Calculated properties

HSE12s run on V5Pt (Cmmm) finished: density of states within about 0.2 eV of the Fermi level = 0.553 states/eV per atom
DFT-LDA run on Cs2AlVTe4 (C2) finished: net moment = 0.25 μB/atom
r²SCAN run on orthorhombic CaCs2I3Cl (Immm) finished: mean distance from Cl to its nearest neighbour = 2.697 Å
HSE06+D3 run on monoclinic Bi2Br4ICl (Cm) finished: calculated band gap = 3.55 eV
HSE run on In2Al2N3As (R3m) finished: density of states within about 0.2 eV of the Fermi level = 0.121 states/eV per atom
MACE-MPA-0 (machine-learned potential) run on Mo6RuNi (Pm-3) finished: volume = 14.8 Å³/atom
HSE run on monoclinic Co2RuLa (C2/m) finished: net moment = 1.05 μB/atom
rigid-ion Morse (force field) run on rhombohedral SrTiO3 (strontium titanium oxide) (R-3), +1.5% biaxial strain in the (10-10) plane finished: energy relative to the unstrained cell = 4.115 meV/atom, mean in-plane stress, positive in tension = 3.146 GPa